{"formula": "tetragonal LiCuZnSiS4", "sg": "I-4", "case": "Ni incorporated on the Cu sublattice (NiCu)", "xc": "the study of a defect (r2SCAN, against HSE06's band edges)", "E_form (mid-gap Fermi level, growth conditions favoring the defect) [eV]": 0.49}
{"formula": "monoclinic TlBO3", "sg": "C2/c", "xc": "DFT-HSE06", "theoretical minimum vertical gap between the valence and conduction bands [eV]": 2.64, "theoretical band gap including spin-orbit coupling [eV]": 2.58}
{"formula": "tetragonal tantalum phosphide (TaP)", "sg": "I41md", "xc": "DFT-r2SCAN", "volumetric mass density [g/cm3]": 11.19, "formation energy with respect to competing phases [meV/atom]": -189, "cohesive energy Ec [eV/atom]": 6.70, "density of states at the Fermi level [per eV per atom]": 0.04, "measured": "density = 10.9 g/cm³ (NbAs type)"}
{"formula": "LiNbO3-type magnesium metatitanate (11-23) surface", "xc": "DFT-r2SCAN", "surface energy γ [J/m2]": 1.74}
{"formula": "trigonal Mg29Hf6BiN4 (0001) surface", "sg": "P3m1", "xc": "RPBE", "RPBE-calculated adsorption energy E_ads for OH [eV]": -1.09}
{"formula": "rhombohedral VMnCo3Si", "sg": "R3m", "xc": "DFT-r2SCAN", "magnetic moment per atom [μB/atom]": 1.02}
{"formula": "cubic Ca6Mg23 (1 1 0) surface", "sg": "Fm-3m", "xc": "DFT-PBEsol", "surface energy γ [J/m2]": 0.72}
{"formula": "TaNi", "sg": "P4/nmm", "case": "(101) surface, no spin", "xc": "DFT-r2SCAN", "surface energy γ [J/m2]": 3.04}